Simulation summary

MgCo2AsP (Fmm2, No. 42)
functional: GGA-PBEsol
atomic volume: 13.5 Å³ per atom

LaRu2Ge2(1 0 0) slab (I4/mmm, No. 139), 8.5 Å thick
functional: WC
electronic density of states near the Fermi level (within about 0.2 eV): 0.896 states/eV per atom

Co4NiSi5 (P4/m)
functional: GGA-PBEsol
electronic density of states near the Fermi level (within about 0.4 eV): 0.571 states/eV per atom
DOS spin polarization near EF: -3.46 %
maximum site-projected spin moment: 0.140 Bohr magnetons

beta2-Na2ThF6(10-10) slab, 20.7 Å thick
functional: HSE
electron affinity χ: 0.83 eV

Rh3Ga (Pmmn, No. 59)
functional: r²SCAN
theoretical band-gap energy: 0.00 eV

SnAs, Al_As in a sheet, site fraction 1/18
functional: PET-OMAD-S (machine-learned potential)
substitution energy: 1.49 eV

YSeF(11-20) slab (P63/mmc, No. 194), 5.9 Å thick
functional: HSE
surface energy: 0.75 J/m2

MgPtAl5 (P4/mmm)
functional: AM05
electronic density of states near the Fermi level (within about 0.4 eV): 0.340 states/eV per atom

Mn2CoIn (F-43m), Zn substituting for Co, 1 in 8
functional: MACE-MPA-0 (machine-learned potential)
substitution energy: 0.30 eV

AuAgIn, film with its surfaces parallel to the (001) planes, thickness ≈ 9 Å, Sn substituted for the outermost Au
functional: GGA-PBEsol
remark: doubtful
electronic density of states near the Fermi level (within about 0.2 eV): 0.328 states/eV per atom

MgCu5 (R32), (10-10) surface, 6.5 Å film
functional: HSE
electronic density of states near the Fermi level (within about 0.2 eV): 0.289 states/eV per atom

Sn2Si5C(0 1 0) slab (Cm, No. 8), 3.9 Å thick
functional: HSE
remark: doubtful: it includes the strain energy of another functional's geometry
surface energy: 0.89 J/m2

Pd13B2 (P-1, No. 2), Li_Pd (site 6 of 7), site fraction 1/26
functional: r²SCAN
substitution energy: -0.65 eV

HfSn2Se6 (R-3), sheet, 1 layer
functional: r2SCAN+D3(BJ)
ionization potential (IP): 6.43 eV

ordered Si0.5Ge0.5(0 0 1) slab (P4122, No. 91), H-terminated 6.9 Å slab
functional: GGA-PBEsol
ionization potential (IP): 5.33 eV

MgSn7O8 (Amm2, No. 38), free-standing 2D crystal, 1L
functional: sX-LDA
remark: doubtful
ionization potential (IP): 5.59 eV

Sc4CNO2 (I4/mmm, No. 139), Zr_Sc (next to 1 C, 1 N and 4 O), site fraction 1/16
functional: GAM
electronic density of states near the Fermi level (within about 0.4 eV): 0.225 states/eV per atom

C6NH6Br3 (P21/m), S substituting for Br (site 1 of 3), 1 in 6
functional: r2SCAN+rVV10
net μ_spin per cell: 1 Bohr magnetons
maximum site-projected spin moment: 0.377 Bohr magnetons

NiZn2O4 (Imma, No. 74)
functional: r²SCAN
lattice parameter along the a axis: 5.752 angstrom
b-axis lattice constant: 5.778 angstrom
c lattice constant: 8.511 angstrom

Sc3SiN, (100) film, about 9 Å thick (on the ordered crystal's own axes), with In for the outermost Sc
functional: HSE03+SOC
electronic density of states near the Fermi level (within about 0.2 eV): 0.431 states/eV per atom

Sn2Ge3 (C2), Bi substituting for Sn (next to 2 Ge and 2 Sn), 1 in 12
functional: GGA-PBEsol
substitution energy: 0.71 eV

Zr2Rh2Ag(1 0 0) slab (P4/mbm, No. 127), 7.5 Å thick
functional: WC
vacuum work function: 3.70 eV

Mo3Ni (Pm-3n, No. 223), Pd_Ni, site fraction 1/8
functional: GGA-PBEsol
electronic density of states near the Fermi level (within about 0.4 eV): 1.058 states/eV per atom

LaRhIn2 (Cmcm), (001) surface, 7.9 Å film
functional: optB88-vdW
electronic density of states near the Fermi level (within about 0.2 eV): 0.706 states/eV per atom